{"formula": "gaseous Ti(C5Me5)H3", "case": "name: trihydrido(pentamethylcyclopentadienyl)titanium", "xc": "ωB97X-D3(BJ)", "minimum Ti–C distance between central atom and ligand [angstrom]": 2.305, "longest Ti–C distance from the central atom to a ligand [angstrom]": 2.314, "distance from the titanium centre to a ligand hydrogen atom [angstrom]": 1.713, "smallest C5Me5-Ti-H angle [degrees]": 108, "largest C5Me5-Ti-H angle [degrees]": 109, "H–Ti–H valence angle [deg]": 110}
{"formula": "polar Pca2₁ phase of Hf0.5Zr0.5O2 with 6.25 cat.% Gd and compensating vacancies on 1.56% of O sites", "case": "(001) film with ε_xx = ε_yy = +2% in the film plane, one Hf15Zr15Gd2O63 SQS supercell, homogeneous reversal, former spacer layers carrying the polarization afterwards and former polar layers acting as spacers", "xc": "r2SCAN+rVV10", "remark": "this method missed its lab check; the path passes a structure below both polar states; probably an upper bound; real films switch at far lower fields", "E_c,int from the path's maximum slope, forward direction [MV/cm]": 19.2, "backward intrinsic coercive field (maximum-slope estimate from the switching path) [MV/cm]": 19.6}
{"formula": "layered hexagonal phase of GaN containing zinc at 8.33% and titanium at 8.33% of the cation sites, constrained to stay flat", "case": "+2% biaxial strain relative to the wurtzite phase's (0001) plane, one Ga40Zn4Ti4N48 SQS cell", "xc": "HSE06 on r2SCAN+rVV10 geometries", "remark": "not checked against measurements", "VBM relative to the wurtzite film's VBM (anion-aligned) [eV]": 0.36, "conduction-band minimum (CBM) position vs. that of the WZ film, with energies lined up at the anions [eV]": 0.31}
{"formula": "hydroxylated monoclinic HfO2(-111), with 2.3 terminal OH and 2.3 bridging OH per nm²", "case": "band of the antisymmetric Si-Cl stretch of Cl bonded to Hf and Si (mixed with the antisymmetric Hf-O stretch of O bonded to three Hf and Si; one mode per cell) at the reacting site after the step O-H* + Si2Cl6 → O-Si(SiCl3)Cl2* + HCl (SiCl3 = trichlorosilyl), 1.3 nm² cell", "xc": "PBEsol", "remark": "such values missed their lab check in r2SCAN+rVV10; the product may have lower forms", "ν̃_harm [cm-1]": 390}
{"formula": "vacuum-separated ZrO2 (111) slab containing 6 cation layers and constructed from the monoclinic structure (space group P21/c)", "case": "clean surfaces, 1 substitutional La_Zr and 1 H interstitial in a 49 Å² lateral cell, dopants in the second cation layer", "xc": "r2SCAN+rVV10", "remark": "this method missed its lab check", "ΔE_seg referenced to the film's central layers (negative if exothermic) [eV per La]": -0.789}
{"formula": "Mo(C6H6)(CO)3(a) → Mo(C6H6)(CO)2(a) + CO(a) on Mo(110) precovered with 1.7 × 10¹⁴ C6H6/cm²", "case": "simulation cell of 1.75 nm² in the surface plane", "xc": "rev-vdW-DF2", "remark": "the barrier may be too high, as the path starts above the reactants' lowest state", "Mo–C distance in the transition state, breaking bond [angstrom]": 2.61, "ν‡ (magnitude of the imaginary frequency, fixed slab) [cm-1]": 130, "net charge on the adsorbate at the saddle point (Bader partitioning) [e]": -3.01, "ΔE_ZPE‡ for the forward reaction [eV]": -0.02}
{"formula": "biaxially strained GaAs(110) (+1.5% in plane, otherwise clean)", "case": "reaction H* + H* → H2(g) (recombinative desorption) at two bonded surface atoms (Ga-H and As-H), 1.39 nm² slab cell", "xc": "RPBE//r2SCAN+rVV10", "remark": "r2SCAN+rVV10 missed its lab check on barriers; a higher saddle may lie on the way", "barrier height [eV]": 1.30, "activation energy of the reverse reaction starting from the adsorbed products [eV]": 1.37}
{"formula": "bare Ge(100), with buckled dimers (p(2×2))", "case": "F atom (in F4W; bonded to W; F-W 1.84 Å; one of 2 alike) of the adsorbed product of the step WF5* → WF4* + F* (earlier: WF6 dissociates at its bond to F), coverage 0.78 per nm²", "xc": "r2SCAN ΔSCF on r2SCAN+rVV10 geometries", "remark": "its lab check passed, but had no case like this; the product may have lower forms; less sure, as electrons probably drifted into a level that the hole pulls down", "F 1s BE (vs. E_vac of the adsorbate-free surface, one-point calibration to experiment) [eV]": 689.51}
{"formula": "amorphous indium gallium zinc oxide with an atomic ratio of In:Ga:Zn = 1:1:2", "case": "O atom (bonded to 1 In and 3 Zn; 2.50 Å from the defect) at interstitial H (charge -1; as H on metal; nearest metals Zn at 1.8 Å, Zn at 1.8 Å, Zn at 2.5 Å, Zn at 2.7 Å and In at 3.0 Å)", "xc": "LAK on r2SCAN geometries", "remark": "such values missed their lab check; a learned potential made the glass; usually not the lowest form at this charge", "C_Q(¹⁷O) [MHz]": 3.68}
{"formula": "gas-phase dissociative electron attachment e⁻ + Nb(tBu)Cl4 → Nb(tBu)Cl3 + Cl⁻", "xc": "ωB97M-V//ωB97X-D3(BJ)", "remark": "not checked against measurements", "thermodynamic energy threshold E_thr at 0 K [eV]": -0.81}
{"formula": "reaction Al(C2H5)3* → Al(C2H5)2* + C2H5* on Al-terminated γ-TiAl(110) precovered with 7.3 Br per nm²", "case": "simulation cell of 1.37 nm² in the surface plane", "xc": "RPBE//rev-vdW-DF2", "remark": "the layer has a lower arrangement that the search missed; the saddle has no imaginary mode on a rigid slab; the surface itself rearranges; may include a further rebuilding of the surface; any barrier to entering the layer is left out; the saddle is mainly another motion than the bond's breaking", "transition-state energy referenced to the vapor-phase reactant [eV]": 0.45}
{"formula": "aqueous-phase reaction between NH2OH and SiH(GeH3)3 forming Si(GeH3)3(ONH2) and H2", "case": "purely implicit solvation in pure water, undissociated molecules at 1 M", "xc": "PBE0-D3(BJ)/SMD//B3LYP-D4", "remark": "checked against only a few measurements", "free energy of reaction ΔG_r (T = 25 °C) [kJ/mol]": -23.3}
{"formula": "the reaction Al(CH3)2* → Al(CH3)* + CH3* on Al/Cu-terminated θ-CuAl2(101)", "xc": "r2SCAN+rVV10//rev-vdW-DF2", "remark": "this method puts whole depositions too far uphill", "reaction energy for separately adsorbed reactants and products [eV]": -0.24}
{"formula": "TiAl3", "sg": "I4/mmm", "case": "Ru migration by the vacancy mechanism, starting from Ru on Al's site and a vacancy of Al, whose lowest pair has Ru moved to Ti's site", "xc": "r²SCAN", "remark": "not checked against measurements; the host rearranges differently round the pair and the lone vacancy", "solute–vacancy binding energy (positive = attractive) [eV]": 0.92}
{"formula": "interstitial H near the Al2O3/In0.5Ga0.5As(110) interface", "case": "0.1 Å into the amorphous Al2O3 from interface 2, the lower (110) face of In0.5Ga0.5As against Al2O3, bonded to 1 As at charge +1, bonded to 1 As at charge -1, Fermi level at the VBM of In0.5Ga0.5As, against H2 molecules", "xc": "HSE06", "remark": "one site in one model; not converged with the cell's size; not checked against measurements", "formation energy of the -1 charge state [eV]": 0.32}
{"formula": "Ba substituting for Pb at the head-to-tail 90° (101) domain wall in tetragonal PbTiO3", "case": "one defect per 89 Å² of domain wall, in charge state 0, at reduced coordinates (0, 0, 0) of the nonpolar parent cell", "xc": "r2SCAN+rVV10", "smallest Ba bond length, most stable domain-wall configuration [angstrom]": 2.72, "Bader charge of Ba at its most stable site at the domain wall [e]": 1.57, "minimum Ba bond length in the lower-energy domain [angstrom]": 2.73, "Bader charge of Ba in its preferred domain [e]": 1.58}
{"formula": "free-standing (101) slab of tetragonal (P42/nmc) ZrO2 with 5 cation layers", "case": "O exchanged for NH on both surfaces at 4 per 45 Å² each, indexed to lattice parameters 3.6, 3.6 and 5.2 Å", "xc": "r2SCAN+rVV10", "remark": "not checked against measurements; sensitive to the arrangement of H", "percentage change from bulk in the separation of cation layers 1 and 2 (labelled from the surface whose vacuum level is higher) [%]": -2.0, "percentage change from bulk in the separation of cation layers 2 and 3 (labelled from the surface whose vacuum level is higher) [%]": 1.3, "percentage change from bulk in the separation of cation layers 3 and 4 (labelled from the surface whose vacuum level is higher) [%]": 1.6, "percentage change from bulk in the separation of cation layers 4 and 5 (labelled from the surface whose vacuum level is higher) [%]": -2.0}
{"formula": "amorphous ternary oxide containing indium and gallium in a mole ratio of 3 to 1", "case": "O atom (bonded to 3 In and 1 Ga at 2.02 to 2.16 Å), sample 8, generated by quenching, no defect introduced", "xc": "HSE06 on r2SCAN geometries", "remark": "such values missed their lab check; a learned potential made the glass", "C_Q(¹⁷O) [MHz]": -1.21}
{"formula": "cadmium-doped wurtzite ZnS (33.3% of cation sites)", "case": "fully relaxed, single Zn32Cd16S48 SQS, single domain", "xc": "r²SCAN", "remark": "not checked against measurements", "piezoelectric tensor component e33 [C m⁻²]": 0.28, "piezoelectric tensor component e31 [C m⁻²]": -0.19, "piezoelectric tensor component e15 [C m⁻²]": -0.15, "piezoelectric stress constant e31,f of a clamped thin film [C m⁻²]": -0.29}
{"formula": "AlN", "case": "antimony on the nitrogen site (SbN), total magnetic moment 3 μB for q = +3 and 2 μB for q = +2", "xc": "r²SCAN", "remark": "the spin is unsure; such barriers missed their lab check, and real ones can be far lower", "E_b,p (classical, CC diagram, q = +2 before capture) [eV]": 0.02, "hole capture barrier from Marcus theory (initial charge state +2) [eV]": 0.02}
{"formula": "NH2/NH-terminated β-Si3N4(0001) (6.0 NH2 nm⁻², 6.0 NH nm⁻²)", "case": "band of the wag of NH2 bonded to Hf and Si (the lower in wavenumber of 2 such; one mode per cell) at the reacting site before the step N-HfCl(NH2)2* + NH3 → N-Hf(NH2)3* + HCl (earlier: HfCl4 binds at N-H and loses Cl as HCl, then NH3 replaces the grafted group's Cl with NH2, releasing HCl (twice)), lateral cell size 1.5 nm²", "xc": "rev-vdW-DF2", "remark": "not checked against measurements", "I_IR per cell (E ⊥ surface) [km/mol]": 64}
{"formula": "H substituting for one Ir atom 0.7 Å beneath the stepped Ir(211) surface", "case": "H in a side position in the vacancy, including vacancy formation", "xc": "BEEF-vdW on rescaled rev-vdW-DF2 geometries", "remark": "the same calculation in rev-vdW-DF2 missed its lab check on pure metals; metastable, as the impurity lies lower away from the site", "substitutional energy of H in place of Ir (H from ½ H2 gas, Ir to bulk Ir) [eV]": 0.94, "E_segr from a like site at 4.6 Å depth to this site (negative if exothermic) [eV]": -1.18}
{"formula": "GaN:Hg (P63mc, [Hg] = 2.7×10²¹ cm⁻³, 6.25% of Ga sites)", "case": "periodic charge-neutral doping, pristine r2SCAN lattice constants, SOC not included", "xc": "r²SCAN", "remark": "not checked against measurements; one dopant per cell can't show mixed charge states", "number of free charge carriers in the host bands per impurity atom": 0.00}
{"formula": "H-terminated InN(0001)", "case": "reaction SiH2Cl2(g) + H* → SiH2Cl* + HCl(g) (exchange with a surface group; the molecule's Cl atom bonds to the surface group's H atom, and the rest of the molecule stays on the surface) at a surface In atom, fractional H surface coverage 0.75, slab supercell with 1.30 nm² surface area per side", "xc": "HSE06-D3(BJ)//r2SCAN+rVV10", "remark": "not checked against measurements", "energy of adsorption before reaction, with negative values for bound states [eV]": -0.79}
{"formula": "EtOH adsorbed on bare anatase TiO2(001)", "case": "coverage 0.78 per nm², reacted: split into C2H5O (on Ti) and H (on O), 1 O-H bond opened", "xc": "HSE06-D3//r2SCAN+rVV10", "remark": "the real surface's reconstruction is left out; the surface is metastable, as it has a lower form; other products may be lower", "reactive adsorption energy relative to the gas-phase molecule (negative = exothermic) [eV]": -2.51}
{"formula": "4H-SiC", "case": "fluorine–sulfur defect pair (F_i–S_C), 4H polytype, charge 0, spin 1/2, on the hexagonal site of C, about Cs symmetry, nucleus: F with 3 Si at 1.88 to 1.95 Å, part of the defect, 4.38 Å from the atom with the most spin", "xc": "PBEsol on HSE06 geometries", "remark": "probably depends on the cell's size; a mean over unlike nuclei or directions; in a test radical the isotropic part was over 25% off the all-electron value", "a_iso(¹⁹F) [MHz]": 1.80, "axial component b of the fluorine-19 hyperfine interaction (A∥ = a_iso + 2b) [MHz]": 2.59}
{"formula": "sapphire (Al2O3)", "case": "oxygen–hafnium defect pair (O_i–Hf_Al), charge +2, spin 1/2, about C1 symmetry, nucleus: O with 3 Al at 1.86 to 2.01 Å and 1 Hf at 1.99 Å, 2.37 Å from the atom with the most spin", "xc": "HSE06", "p-orbital spin population in the atom's PAW sphere [electrons]": 0.025}
{"formula": "bixbyite In2O3", "case": "titanium–magnesium defect pair (TiIn–MgIn), charge +1, spin 1/2, on the In site with 6 O at a mean 2.18 Å and the In site with 6 O at a mean 2.19 Å, about C1 symmetry, nucleus: In with 6 O at 2.10 to 2.48 Å, 4.6 Å from the atom with the most spin", "xc": "DD-PBE0 on HSE06 geometries", "remark": "a lower, rearranged state exists; the isotropic part lacks core polarization", "¹¹⁵In isotropic hyperfine constant [MHz]": -82.1, "axial component of the ¹¹⁵In hyperfine tensor, (A∥ − a_iso)/2 [MHz]": 2.76}
{"formula": "amorphous ternary oxide containing indium and zinc in a mole ratio of 2 to 1", "case": "H atom (neighbours In at 1.92 Å (which has 5 O), In at 1.95 Å (4 O); nearest O at 2.67 and 2.70 Å) at an O vacancy holding one H (charge -1; as H on metal; the missing O was bonded to 3 In; nearest metals In at 1.7 Å, In at 1.9 Å, In at 2.2 Å, In at 3.3 Å and In at 3.7 Å)", "xc": "HSE06 on r2SCAN geometries", "remark": "such values missed their lab check, which had only other elements; a learned potential made the glass; it may ionize in a larger cell; metals trap two of the electrons, and in HSE06 such forms are almost never as stable as charge +1", "²H C_Q [MHz]": -0.033, "quadrupolar asymmetry parameter η_Q": 0.88}
{"formula": "amorphous Si40O70 cell representing SiOₓ at x = 1.75", "case": "reaction Si-Si + NH3 → Si-NH2 + H-Si of one molecule with one Si-Si bond, IS with molecule adjacent, typical 2.31 Å Si–Si bond with attacked Si (3 O, 1 Si) and leaving Si (3 O, 1 Si, angles to the bond 104°, 112°, 113°)", "xc": "r2SCAN+rVV10", "remark": "the glass is a bond-switching model; other bonds change too", "distance between the attacked and leaving Si atoms [angstrom]": 2.29, "distance between the attacked Si and the N of the molecule [angstrom]": 3.06, "interatomic distance between the reacting molecule's N and the migrating H [angstrom]": 1.02, "separation between the departing silicon and the hydrogen being transferred [angstrom]": 6.12}
{"formula": "GeTe", "sg": "R3m, No. 160", "case": "polar rhombohedral structure, shear on the (01-1-1) plane along [10-11], other stress components relaxed", "xc": "r²SCAN", "remark": "past the peak, where the crystal may have given way", "E_strain at shear strain γ = 4.4% [meV atom⁻¹]": 3.9}
{"formula": "a single F adatom on Nb(110)", "xc": "transition-state theory on RPBE with r2SCAN+rVV10's prefactor", "remark": "the same calculation in r2SCAN+rVV10 missed its lab check on barriers", "site-to-site jump frequency per path along the easiest direction at 25 °C [s⁻¹]": 3.2e+10, "site-to-site jump frequency per path along the easiest direction at 100 °C [s⁻¹]": 8.5e+10}